DFT results

(010) InAl2AsSb2 surface [Imm2, #44], thickness t = 6.5 Å by PBEsol+SOC (remark: doubtful: it includes the strain energy of another functional's geometry) -> surface energy 0.66 J/m²
NbPt6In [P4/mmm, #123], Ti substitutional on Nb, 1 in every 4 substituted by r2SCAN+SOC (remark: doubtful: it includes the strain energy of another functional's geometry) -> substitution energy -0.98 eV
Mg3Ag2Al7 [R-3m, #166], Si substitutional on Al (7-fold site), 1 in every 28 substituted by hybrid DFT (HSE06) (remark: doubtful) -> density of states within about 0.4 eV of the Fermi level 0.279 states/eV per atom
MgBi2O6 [P42/mnm, #136], P substitutional on Bi, 1 in every 8 substituted by DFT-PBEsol -> substitution energy -2.54 eV
(11-20) NiAs-type ScTe surface [P63/mmc, #194], thickness t = 14.1 Å by r2SCAN+SOC -> work function 3.36 eV
Mg3Pd2AuGa3 [P-62m, #189], neutral Au-on-Ga antisite, 27-atom supercell by DFT (r2SCAN) -> density of states within about 0.4 eV of the Fermi level 0.315 states/eV per atom
ZnSnBi2 [I-42d, #122], Pb substitutional on Sn, 1 in every 8 substituted by DFT (r2SCAN) -> density of states within about 0.4 eV of the Fermi level 0.125 states/eV per atom
(010) BaLa5Sb6 surface [C2/m, #12], thickness t = 20.8 Å by DFT-PBEsol (remark: doubtful: the cells may differ in a second way, such as a distortion that only some of them made, so their differences needn't come from the stated change) -> density of states within about 0.2 eV of the Fermi level 0.283 states/eV per atom
A15 W, La on a lattice site (12-fold site), 12.5% La substitution by DFT-PBEsol -> density of states within about 0.4 eV of the Fermi level 0.954 states/eV per atom
BaBS3 [P1, #1], neutral vacancy on the B sublattice (site 2 of 2), 30-atom supercell by DFT (r2SCAN) (remark: doubtful) -> calculated widest gap near the Fermi level 1.368 eV
TaIrCo4 [F-43m], Rh substituting for Co, 1 in 16 by hybrid DFT (HSE06) (remark: doubtful: the cells may be in different spin or electronic states, so their differences needn't come from the stated change) -> density of states within about 0.4 eV of the Fermi level 0.363 states/eV per atom, spin polarisation near the Fermi level -30.70 %
Hf4ZrSTe9, neutral vacancy on the Hf sublattice (site 2 of 4) in a sheet, 30-atom cell, chemical potentials of the pure elements by GAM (remark: doubtful: it includes the strain energy of another functional's geometry) -> formation energy 2.30 eV
HfZrCl8 [P2, #3] by r2SCAN+D3(BJ) -> mean distance from Zr to its 6 nearest neighbours 2.498 Å, mean distance from Hf to its 6 nearest neighbours 2.468 Å
K3AlO3 [C2/m, #12], neutral vacancy on the K sublattice (site 2 of 3), 28-atom supercell by hybrid DFT (HSE06) -> calculated widest gap near the Fermi level 4.025 eV, calculated gap between filled and empty levels 0.117 eV, net spin moment of the cell 1 μB, largest spin moment on one atom 0.252 μB
BiSeBr [P63mc, #186], sheet, 4 monolayers by PBEsol+D3(BJ) (remark: doubtful) -> electron affinity 5.71 eV
(110) Sc2PdAg surface [P4/mmm, #123], thickness t = 11.7 Å by DFT (r2SCAN) -> work function 3.53 eV
AlInGa6As2Sb6 [Cm, #8] by DFT (r2SCAN) -> density of states within about 0.4 eV of the Fermi level 0.047 states/eV per atom, energy of mixing from InGa3AsSb3 and AlGa3AsSb3 in the P3m1 structure -0.424 meV/atom
Eu2CN2Cl2 [C2/m], (100) surface, 4.7 Å film by hybrid DFT (HSE06) -> net magnetic moment 2.00 μB per atom
La3AgAl3Ge2 [P31m], neutral Ge-on-Al antisite, 27-atom cell, from the pure elements by DFT-PBEsol -> formation energy -0.14 eV
Ti2Ge [P-62m], (10-10) surface, 11.9 Å film by hybrid DFT (HSE06) -> work function 3.87 eV
(10-10) La2PtAs2 surface [P63/mmc, #194], thickness t = 11.3 Å by hybrid DFT (HSE06) -> density of states within about 0.2 eV of the Fermi level 0.208 states/eV per atom
(110) TiAu2Cu surface [P4/mmm, #123], thickness t = 4.2 Å by LDA+SOC -> calculated band gap 0.00 eV
RuNiAl12 [Amm2, #38], neutral Ru-on-Al antisite (next to 10 Al and 1 Ru), 42-atom cell, chemical potentials of the pure elements by PET-OMAD-S (machine-learned potential) -> formation energy -1.49 eV
RbK7H2Cl2Br4 [Cm, #8] by DFT (r2SCAN) -> volume 32.7 Å³ per atom